At the transition-state theory on RPBE//r2SCAN+rVV10 level, the reaction O-SiH3* + MeOH → O-SiH2(OMe)* + H2 (co-reactant's ligand exchange; following O-H* + SiH3(NiPr2) → O-SiH3* + HNiPr2; the grafted Si is bonded to one O of the surface) on α-cristobalite SiO2(101) with a single-silanol surface concentration of 4.9 × 10¹⁴ cm⁻² (1.63 nm² cell) (remark: r2SCAN+rVV10 missed its lab check on barriers; a higher saddle may lie on the way) shows a log10 reaction rate (s⁻¹ per free site, from the gas, 1 Torr, 100 °C) of -16.4, a log10 reaction rate (s⁻¹ per free site, from the gas, 1 Torr, 200 °C) of -13.0, a log10 reaction rate (s⁻¹ per free site, from the gas, 1 Torr, 300 °C) of -10.9, a log10 reaction rate (s⁻¹ per free site, from the gas, 1 Torr, 400 °C) of -9.3, a log10(k_f/s⁻¹) at 100 °C starting from the adsorbed pre-reaction complex of -8.1 and a log10(k_f/s⁻¹) at 200 °C starting from the adsorbed pre-reaction complex of -4.2.